GaAs(110), with one OH on each top Ga and one H on each top As, reaction O-H* + SiMe3(NMe2) → O-SiMe3* + HNMe2 (first ligand exchange), 1.35 nm² cell by ωB97M-V//r²SCAN+rVV10 (remark: not checked against measurements) → adsorption energy before reaction, E(adsorbed) − E(separated) -0.73 eV, energy change on going from the separated reactants to the separated products -1.02 eV, energy of the adsorbed products relative to the separated reactants, before desorption -1.48 eV, E_des (product) 0.46 eV
interstitial O in amorphous Ga-Zn-O with an Ga/Zn atomic ratio of 5/1, at a site where it rests at charge 0 as a peroxide ion, with O bonded to Ga at 1.90 Å, Ga at 2.23 Å, Zn at 2.36 Å, and O bonded to Ga at 1.96 Å, Ga at 2.08 Å, Fermi level at the conduction band minimum, against ½O2 by r2SCAN (remark: a learned potential made the glass; not checked against measurements, and a related check on crystals missed; a single hole may be bound too weakly; one site in one model) → E^f (q = -1) -0.36 eV
amorphous In-Ga-Zn oxide (In:Ga:Zn = 2:1:2), O atom (neighbours Ga at 1.91 Å (which has 3 O), Ga at 1.92 Å (4 O), Zn at 2.05 Å (6 O), Zn at 2.06 Å (4 O); 3.07 Å from the defect) at an O vacancy holding one H (charge 0; as H on metal; the missing O was bonded to 3 In and 1 Ga; nearest metals Ga at 1.8 Å, In at 2.4 Å, In at 2.5 Å, In at 2.6 Å and Ga at 3.4 Å) by HSE06 on r²SCAN geometries (remark: not checked against measurements; a learned potential made the glass; it may ionize in a larger cell; this form is never the stable one in HSE06) → isotropic component of the ¹⁷O hyperfine tensor -50.1 MHz, ¹⁷O HFC tensor principal value of least magnitude -40.5 MHz, principal value of A(¹⁷O) with the second-largest magnitude -40.8 MHz, oxygen-17 principal hyperfine parameter A of largest magnitude -69.0 MHz
reaction RuO(tmm)* → RuO* + tmm* on Ru(0001), tmm: trimethylenemethane by harmonic transition-state theory on rev-vdW-DF2 (remark: this method missed its lab check on barriers) → log10 of the forward rate constant in s⁻¹ at 200 °C 5.1, log10 of the forward rate constant in s⁻¹ at 300 °C 6.6, log10 of the forward rate constant in s⁻¹ at 400 °C 7.6, log10 kb (s⁻¹ per site, unit coverages) at 300 °C 6.8